Computed values

[DFT (PBEsol)] monoclinic CoIrMn₂ [C2/m], at 7.5 gigapascals (remark: not the ground state): volume change = -2.259 %
[DFT (PBE)] tetragonal ZrTi₂SrO₆ [P4/mmm], at 4 gigapascals: volume change = -2.148 %
[DFT (PBE)] tetragonal SnTaSr₂O₆ [P4/mmm], at 10 gigapascals: volume change = -7.696 %
[DFT (PBEsol)] ScAl3N4 [P3m1], at 16 GPa: volume change = -7.325 %
[DFT (PBE)] tetragonal CdPbS₂ [P4/mmm], at 3 gigapascals: volume change = -4.553 %
[DFT (PBEsol)] BaSi2 [P6/mmm], at 2 GPa: volume change = -3.011 %
[DFT (PBE)] rhombohedral lithium scandium tetrafluoride (LiScF₄) [R3̄m], at 6 gigapascals: volume change = -7.884 %
[DFT (PBEsol)] tetragonal NiCo₂RuSi₈ [P4/mmm], at 4 gigapascals: volume change = -2.052 %
[PBE+D3(BJ)] rhombohedral Ga₂SeS [R3m], at 4.5 gigapascals: volume change = -9.440 %
[DFT (PBE)] HfTaC2 [P4/mmm], at 20 GPa: volume change = -6.053 %
[PBE+D3(BJ)] trigonal AlBN₂ [P3m1], at 3 gigapascals: volume change = -6.989 %
[DFT (PBE)] tetragonal TiZrBa₂O₆ [P4/mmm], at 2.5 gigapascals: volume change = -1.563 %
[r2SCAN meta-GGA] rhombohedral Nb₃Hf₂N₅ [R3̄m], at 10 gigapascals: volume change = -3.078 %
[DFT (PBEsol)] tetragonal ScAgF₄ [P4/mmm], at 16 gigapascals: volume change = -16.42 %
[DFT (PBEsol)] CuPt-ordered GaInP₂ [R3m], at 4.5 gigapascals: volume change = -5.287 %
[DFT (PBEsol)] rhombohedral Ge₂Sn₃Si₃ [R3m], at 1 gigapascals: volume change = -1.526 %